First-principles data

rVV10 gives MgVI4 (R-3m, No. 166) ([11-20] axis strained by +3.6%, remaining dimensions unchanged) a magnetic moment of 0.50 μB/atom.
HSE predicts that Cs3Li3P2 (R-3m, No. 166) has a computed smallest direct gap of 2.379 eV.
HSE predicts that Pb2CdSnS4 (Pmm2, No. 25) (remark: doubtful: it includes the strain energy of another functional's geometry) has a formation energy of -0.51 eV/atom.
GAM predicts that LaSnC (P4/nmm, No. 129) has a formation energy of 0.64 eV/atom.
GGA-PBEsol predicts that IrAl5 (Pmmm) (+1.6% biaxial strain in the (010) plane) has a volume of 15.2 Å³/atom.
GFN1-xTB (tight binding) gives B3N2P (C222) (remark: without LO-TO splitting) a highest zone-center phonon of 1053 cm-1.
rigid-ion Morse (force field) predicts that ZnO (+1% strain applied along the [1-100] axis) has an energy relative to the unstrained cell of 0.382 meV/atom and a uniaxial stress, positive in tension of 1.060 GPa.
GGA-PBEsol gives NbNi2 (Cmcm, No. 63) a volume of 12.8 Å³/atom.